Zr3In/6H-SiC(000-1) contact by r2SCAN with HSE06 band edges (remark: this method failed its lab check) → Schottky barrier Φ_n 0.75 eV, Schottky barrier Φ_p 2.16 eV
I4/mcm Zr2Ni(101) on P3121 Te(10-10) by r2SCAN+rVV10 → shortest film–substrate distance 2.46 Å, interface dipole potential step ΔV -0.86 eV